compound  case  method  remark  mean effective coordination number of Ge  mean bond length of Ge [Å]  mean Bader charge of Ge [e]  mean change in the bond vectors far from the dopants [Å]
freestanding (111)-oriented Hf₀.₅Zr₀.₅O₂ thin film 6 cation layers thick, cut from the ferroelectric orthorhombic Pca2_1 phase  polar axis c, Hf and Zr in alternate planes, with 1 × (OH⁻ added on the positive face and H⁺ added on the negative face), doped with 1 Ge for Hf per 45 Å² cell, dopants in the middle layers  r2SCAN+rVV10  not checked against measurements  5.4  1.920  2.48  0.01